{"compound": "initially bare amorphous HfO2, after replacing 10.0 O per nm² by 2 F each", "system": "1.20 nm² cell", "method": "r2SCAN+rVV10", "remark": "a rebuilt layer, which a real surface needn't reach; one patch of a glass that a learned potential made; the slab may be too thin", "back-bond scission count per cell": 1}
{"compound": "a rearranged form of amorphous InGaZnO4 with OH, after adsorbing 1.7 HCl per nm²", "system": "1.16 nm² cell", "method": "r2SCAN+rVV10", "remark": "a rebuilt layer, which a real surface needn't reach; one patch of a glass that a learned potential made", "back-bond scission count per cell": 4}
{"compound": "Si(100) slab with H surface coverage of 13.5 atoms per square nanometre, built from the bare p(2×2) surface with buckled dimers", "system": "1.18 nm² cell", "method": "r2SCAN+rVV10", "remark": "a rebuilt layer, which a real surface needn't reach", "back-bond scission count per cell": 5}